First-principles data

Crystal, Symmetry, Case, Functional, Remark, Result
triclinic CoPt4Cu5, "P-1, #2", "(001) face, thickness t = 11.3 Å", EAM (force field), -, surface energy per unit area 2.69 J/m²
ZrAsS, Immm, -, HSE, -, D(E) averaged from about 0.2 eV below to about 0.2 eV above EF 0.157 states/eV per atom
tetragonal CrBr2, "P42/mnm, #136", "(001) face, thickness t = 9.4 Å", vdW-DF2, -, magnetic moment per atom 1.33 μ_B/atom
orthorhombic K2TlBr3, "Immm, #71", "(001) face, thickness t = 7.0 Å", LAK, doubtful: it includes the strain energy of another functional's geometry, surface energy per unit area 0.30 J/m²
hexagonal La3ZnAl3Si2, "P-62m, #189", -, r2SCAN+SOC, doubtful: it includes the strain energy of another functional's geometry, formation energy per atom -0.58 eV per atom
tetragonal AgBiOSe, "P4/nmm, #129", "neutral Bi vacancy, 32-atom simulation cell, with respect to the elemental phases", GGA-PBEsol, -, ΔEf 3.09 eV
cubic Mn2FeGa, "F-43m, #216", "(110) face, thickness t = 8.0 Å", GGA-PBEsol, doubtful, D(E) averaged from about 0.2 eV below to about 0.2 eV above EF 0.955 states/eV per atom; DOS spin polarization near EF 2.71 %
monoclinic La3PdZn, "C2/m, #12", -, GGA-PBEsol, -, D(E) averaged from about 0.2 eV below to about 0.2 eV above EF 0.960 states/eV per atom; VRH shear modulus G 14.15 GPa; Young's modulus E in the Hill approximation 39.06 GPa; Poisson's ratio from the Hill-averaged bulk and shear moduli 0.380; longitudinal sound speed in the polycrystalline material 3.119 km s⁻¹; S-wave velocity of the polycrystalline material 1.373 km s⁻¹
AsSeCl, P21/m, "sheet, 1 layer", evGW0@r2SCAN, -, calculated band gap Eg 2.76 eV
rhombohedral Sc4Rh2AuCu, "R-3m, #166", "Co-for-Cu substitution, 1-in-4 replacement", r2SCAN+rVV10, -, substitutional energy 0.20 eV
monoclinic Y3Cu8Ga, "Cm, #8", -, r2SCAN+SOC, -, D(E) averaged from about 0.4 eV below to about 0.4 eV above EF 0.508 states/eV per atom
ScAgP2Se6, -, "Bi-for-Se substitution in a sheet, 1-in-18 replacement", r²SCAN, doubtful, workfunction 5.18 eV
tetragonal ScZr4Cu, "P4/mmm, #123", "(110) face, thickness t = 6.7 Å", HSE, -, workfunction 3.39 eV
tetragonal AuAlTe2, "I-42d, #122", -, r²SCAN, -, VRH shear modulus G 20.88 GPa; Young's modulus E in the Hill approximation 55.71 GPa; single-crystal elastic constant C11 74.13 GPa; single-crystal elastic constant C12 46.48 GPa; single-crystal elastic constant C13 47.51 GPa; single-crystal elastic constant C33 72.13 GPa
Sc2GaAl3N6, P4mm, "Ca substituting for Sc (site 1 of 2), 1 in 8", HSE, -, calculated widest DOS gap near the Fermi level EF 1.824 eV; calculated highest occupied to lowest unoccupied eigenvalue gap 0.000 eV
monoclinic PtPd5, "C2/m, #12", -, HSE, doubtful: it includes the strain energy of another functional's geometry, formation energy per atom -0.01 eV per atom
K2Li2SnTe4, Fmm2, "(110) surface, 4.3 Å film", r²SCAN, -, electron affinity 3.61 eV
cubic Mg3Ga, "Pm-3m, #221", "(111) face, thickness t = 12.5 Å", GGA-PBEsol, doubtful, D(E) averaged from about 0.2 eV below to about 0.2 eV above EF 0.419 states/eV per atom
tetragonal MgWRh6, "P4/mmm, #123", "Ca-for-Mg substitution, 1-in-4 replacement", rev-vdW-DF2, doubtful: it includes the strain energy of another functional's geometry, substitutional energy 0.42 eV
orthorhombic Sc6CoAg2, "Amm2, #38", "Y-for-Sc substitution (site 2 of 4), 1-in-18 replacement", BEEF-vdW, doubtful: it includes the strain energy of another functional's geometry, substitutional energy 0.38 eV
MgScGa, Pnma, "(001) surface, 12.5 Å film", GGA-PBEsol, -, workfunction 3.95 eV
triclinic GaAl2PSb2, "P1, #1", -, PBE0, -, calculated widest DOS gap near the Fermi level EF 1.444 eV; calculated highest occupied to lowest unoccupied eigenvalue gap 1.444 eV
monoclinic ordered MoSSe0.5Te0.5, "Pm, #6", "2D slab, 1 monolayer", DFT-LDA, doubtful, electron affinity 4.04 eV
monoclinic HfSn3S5Se3, "Pm, #6", "2D slab, 2 layers thick", r2SCAN+rVV10+SOC, -, CBM effective mass 0.34 m0
orthorhombic V11Cr, "Cmmm, #65", -, SevenNet-l3i5 (machine-learned potential), -, formation energy per atom -0.03 eV per atom
tetragonal BaIr2B2, "I4/mmm, #139", "(101) face, thickness t = 3.7 Å", r²SCAN, -, surface energy per unit area 1.48 J/m²
tetragonal BeCN2, "I-4m2, #119", "(100) face, thickness t = 8.9 Å", HSE, -, mean nearest-neighbour distance 1.328 Å; extent of the slab's atomic coordinates along the surface normal 7.866 Å; closest atom–atom distance 1.172 Å
tetragonal VNbO4, "I41/a, #88", "(001) face, thickness t = 7.6 Å", HISS, -, maximum atom-resolved spin moment 1.629 Bohr magnetons
cubic NbCo4Pt, "F-43m, #216", -, HSE, -, D(E) averaged from about 0.4 eV below to about 0.4 eV above EF 0.572 states/eV per atom; DOS spin polarization near EF -65.76 %; maximum atom-resolved spin moment 2.138 Bohr magnetons
monoclinic Hf4Ti2Al3C3, "C2/c, #15", "Ge-for-C substitution (site 2 of 2), 1-in-6 replacement", HISS, -, D(E) averaged from about 0.4 eV below to about 0.4 eV above EF 0.296 states/eV per atom
tetragonal HfPt6Ga, "P4/mmm, #123", "neutral Ga-on-Pt antisite defect (next to 4 Hf and 8 Pt), cell size N_atoms = 32", rev-vdW-DF2, -, D(E) averaged from about 0.4 eV below to about 0.4 eV above EF 0.316 states/eV per atom
orthorhombic BeZnS2, "Pmc21, #26", "(010) face, thickness t = 6.3 Å", mTASK, -, electron affinity 1.55 eV